We ran DFT-HSE06 on the (100) face of Al1 Ca1 Ga3 (No. 107) (slab thickness = 13.0 Å) and found that its density of states within about 0.2 eV of the Fermi level is 0.231 states/eV per atom. When the (100) face of As2 K1 Rh2 (No. 139) (slab thickness = 7.9 Å) is calculated with r²SCAN+SOC, the density of states within about 0.2 eV of the Fermi level is 0.665 states/eV per atom.